crystal & space group & method & average bond length from Zr to its 4 closest atoms [angstrom] \\
\hline
Zr2Sn2GeC3 & Cmm2 & PBE & 2.316 \\
HfZr2N4 & Imma & PBEsol & 2.144 \\
Hf2ZrSi3O12 & P1 & PBEsol & 1.989 \\
ZrSiN2O & Cc & PBEsol & 2.072 \\